* Ba2CN2Cl2 (space group C2/m), on the lattice of Eu2CN2Cl2: HLE17 hole mass (harmonic mean over directions) 4.555 m_e
* iridium pernitride (space group P21/c), under uniaxial strain of -1% in the [010] direction: MS1 hole mass (harmonic mean over directions) 0.408 m_e